Calculated properties

With DFT-r2SCAN, we obtain for monoclinic CdSnO₂ (space group P2₁/m, monoclinic) (at 4 GPa) a maximum distance from O to its first-shell neighbors of 2.393 Å and a volumetric change of -5.858 %.
With DFT-PBEsol, we obtain for hexagonal close-packed ruthenium metal (+2.25% biaxial strain in the (0001) plane) a near-Fermi-level density of states (DOS, window half-width ≈ 0.2 eV) of 0.793 states/eV per atom, a ⟨v_F⟩ of 6.718 10⁵ m/s, an energy relative to the unstrained structure of 26.00 meV per atom and a direction-averaged in-plane stress σ_ip (positive for tension) of 13.99 GPa.